Computed values

Task: estimate the PBEsol on r2SCAN+rVV10 geometries result for a shorted capacitor of polar (Pca21) Hf0.5Zr0.5O2 (001) between W(110) electrodes (8 cation planes thick, ordered alloy, bcc W strained to fit the film, single domain, polarization counted from cubic fluorite, with Si in place of all the outermost cations at its top interface, polarized away from the top interface) (remark: not checked against measurements; an interface reacted).
Answer: top-interface CBO shift from the stoichiometric-interface value 0.09 eV